Co2Al3Si (P4/nmm); r2SCAN meta-GGA; density 4.43 g/cm³; energy above competing phases 205 meV/atom; cohesive energy 4.39 eV/atom; states at Fermi level 0.64 per eV per atom
ZrNb2O7 (Ima2); r2SCAN+rVV10; density 5.25 g/cm³; energy above competing phases 47 meV/atom; cohesive energy 7.09 eV/atom
SrZrSi (P4/nmm); r2SCAN meta-GGA; density 4.25 g/cm³; energy above competing phases 206 meV/atom; cohesive energy 4.52 eV/atom; states at Fermi level 0.78 per eV per atom
TiGa2Sn2 (Amm2); r2SCAN meta-GGA; density 6.57 g/cm³; energy above competing phases 85 meV/atom; cohesive energy 3.58 eV/atom; states at Fermi level 0.36 per eV per atom
Li2FeF4 (I41/amd); r2SCAN+U; density 3.45 g/cm³; energy above competing phases 58 meV/atom
GeTeSe (I41/acd); r2SCAN+rVV10; density 5.01 g/cm³; cohesive energy 3.23 eV/atom; vs experiment: GeTeSe (β): density = 5.2 g/cm³ (phase obtained by shock compression)
Na2AlBO4 (P21/c); r2SCAN meta-GGA; density 2.91 g/cm³; cohesive energy 5.45 eV/atom
BaCu2O3 (Fdd2); r2SCAN meta-GGA; density 5.61 g/cm³; cohesive energy 4.44 eV/atom
Zr2Mn5Sn3 (Pmm2); r2SCAN meta-GGA; density 6.63 g/cm³; energy above competing phases 277 meV/atom; cohesive energy 3.73 eV/atom; states at Fermi level 0.62 per eV per atom
IrV2O7 (Pnma); r2SCAN+rVV10; density 6.59 g/cm³; energy above competing phases 23 meV/atom; cohesive energy 5.77 eV/atom; states at Fermi level 0.21 per eV per atom
Ba2RuO6 (Cmcm); r2SCAN meta-GGA; density 6.03 g/cm³; energy above competing phases 73 meV/atom; cohesive energy 4.91 eV/atom; states at Fermi level 0.39 per eV per atom
Ba3GaTiN4 (C2); r2SCAN meta-GGA; density 5.35 g/cm³; energy above competing phases 33 meV/atom; cohesive energy 4.69 eV/atom